First-principles data

I-copper tungsten selenide
functional: HSE06 hybrid DFT
calculated energy gap: 1.94 eV